Calculated properties

Within r2SCAN+D3(BJ), NbSnS2Se2 (P-3m1, #164) (biaxial ε∥ = +1.2%, (0001) plane) is found to have a lattice strain Δd/d0 of the (0001) planes of -0.845 %. Within r2SCAN, B5Bi2As2Sb (R3m) (-1% biaxial strain in the (0001) plane) is found to have a lattice strain Δd/d0 of the (0001) planes of 0.265 %. Within r2SCAN, HgZn7S6Te2 (P3m1) (+2% biaxial strain in the (0001) plane) is found to have a lattice strain Δd/d0 of the (0001) planes of -1.188 %. Within r2SCAN, BaLaZn2Si2 (P-3m1) (-1% biaxial strain in the (0001) plane) is found to have a lattice strain Δd/d0 of the (0001) planes of 0.600 %. ordered Sc0.5Al0.5N (P3m1, #156) (biaxial ε∥ = -2.4%, (0001) plane) was studied in r2SCAN, where its lattice strain Δd/d0 of the (0001) planes equals 2.314 %. Sn3TeSe5 (R3, #146) (biaxial ε∥ = -0.75%, (0001) plane) was studied in r2SCAN+rVV10, where its lattice strain Δd/d0 of the (0001) planes equals 0.707 %. MnS2 (R-3m, #166) (biaxial ε∥ = +3.6%, (0001) plane) was studied in r2SCAN+rVV10, where its lattice strain Δd/d0 of the (0001) planes equals -2.086 %. ScGa2Al2N5 (R3m, #160) (biaxial ε∥ = +1%, (0001) plane) was studied in HSE06, where its lattice strain Δd/d0 of the (0001) planes equals -0.450 %. Within r2SCAN, Ti3Ir2NiAl3 (P-62m, #189) (biaxial ε∥ = +3%, (0001) plane) is found to have a lattice strain Δd/d0 of the (0001) planes of -2.405 %. Within r2SCAN, TaNb5S6 (P-31m) (+2% biaxial strain in the (0001) plane) is found to have a lattice strain Δd/d0 of the (0001) planes of -1.474 %. Within r2SCAN+D3(BJ), HfPtSe3Te (P3m1, #156) (biaxial ε∥ = -0.75%, (0001) plane) is found to have a lattice strain Δd/d0 of the (0001) planes of 0.689 %. Within r2SCAN, Sc2SbBi (P63/mmc) (+1% biaxial strain in the (0001) plane) is found to have a lattice strain Δd/d0 of the (0001) planes of -0.833 %. NiAs-type MgSe (P63/mmc) (+3% biaxial strain in the (0001) plane) was studied in r2SCAN, where its lattice strain Δd/d0 of the (0001) planes equals -1.036 %. Hf2TaSe3Te3 (P3m1, #156) (biaxial ε∥ = -3%, (0001) plane) was studied in r2SCAN+D3(BJ), where its lattice strain Δd/d0 of the (0001) planes equals 1.382 %. Ga2B4As3Sb3 (P3m1) (+1% biaxial strain in the (0001) plane) was studied in r2SCAN, where its lattice strain Δd/d0 of the (0001) planes equals -0.308 %. Within r2SCAN, ZnS (P3m1) (+0.8% biaxial strain in the (0001) plane) is found to have a lattice strain Δd/d0 of the (0001) planes of -0.479 %. tungstenite (WS2) (P6_3/mmc, #194) (biaxial ε∥ = -0.75%, (0001) plane) was studied in r2SCAN+D3(BJ), where its lattice strain Δd/d0 of the (0001) planes equals 0.276 %. Within r2SCAN, 4H-SiC (P6_3mc, #186) (biaxial ε∥ = -2.4%, (0001) plane) is found to have a lattice strain Δd/d0 of the (0001) planes of 0.435 %. Al6Si5 (R-3c) (-2.4% biaxial strain in the (0001) plane) was studied in HSE06, where its lattice strain Δd/d0 of the (0001) planes equals 1.298 %. In2AlN3 (P-3m1, #164) (biaxial ε∥ = -0.8%, (0001) plane) was studied in r2SCAN, where its lattice strain Δd/d0 of the (0001) planes equals 0.343 %. Within r2SCAN, γ-MoC (P-6m2) (-2% biaxial strain in the (0001) plane) is found to have a lattice strain Δd/d0 of the (0001) planes of 0.788 %. hexagonal Mn3Ge (P63/mmc) (+2.4% biaxial strain in the (0001) plane) was studied in r2SCAN, where its lattice strain Δd/d0 of the (0001) planes equals -0.549 %. Within r2SCAN, ordered AlP0.75As0.25 (R3m, #160) (biaxial ε∥ = -1%, (0001) plane) is found to have a lattice strain Δd/d0 of the (0001) planes of 0.507 %. CeCuGe (P63/mmc) (+1.6% biaxial strain in the (0001) plane) was studied in PBEsol, where its lattice strain Δd/d0 of the (0001) planes equals -2.611 %. Within HSE06, Rb2TeO3 (P321, #150) (biaxial ε∥ = +0.75%, (0001) plane) is found to have a lattice strain Δd/d0 of the (0001) planes of -0.442 %. ordered Ge0.6Si0.4 (R-3m, #166) (biaxial ε∥ = +3%, (0001) plane) was studied in r2SCAN, where its lattice strain Δd/d0 of the (0001) planes equals -0.975 %. ZnSe (R3m, #160) (biaxial ε∥ = +2%, (0001) plane) was studied in HSE06, where its lattice strain Δd/d0 of the (0001) planes equals -1.168 %. Within r2SCAN, Cd2HfSnO6 (R3) (-1.5% biaxial strain in the (0001) plane) is found to have a lattice strain Δd/d0 of the (0001) planes of 1.729 %. Within r2SCAN, HfTiVN3 (P3m1, #156) (biaxial ε∥ = -0.8%, (0001) plane) is found to have a lattice strain Δd/d0 of the (0001) planes of 0.652 %. Sr2AsBr (R-3m, #166) (biaxial ε∥ = +3.6%, (0001) plane) was studied in r2SCAN, where its lattice strain Δd/d0 of the (0001) planes equals -3.082 %. Within r2SCAN+D3(BJ), ZrTaSeTe3 (P3m1, #156) (biaxial ε∥ = -0.5%, (0001) plane) is found to have a lattice strain Δd/d0 of the (0001) planes of 0.256 %. Na2TaBiO6 (R3, #146) (biaxial ε∥ = +0.8%, (0001) plane) was studied in r2SCAN, where its lattice strain Δd/d0 of the (0001) planes equals -0.754 %.